{"formula": "monoclinic KAg2SbSe3S", "sg": "Cm", "xc": "r²SCAN", "remark": "doubtful: it relaxed to a cell whose proportions differ from the given one's by over 8%; without LO-TO splitting", "maximum zone-center phonon frequency (no LO-TO splitting) [1/cm]": 355}
{"formula": "ScPtGa", "sg": "P63/mmc", "xc": "PBEsol", "remark": "without LO-TO splitting", "maximum zone-center phonon frequency (no LO-TO splitting) [1/cm]": 288}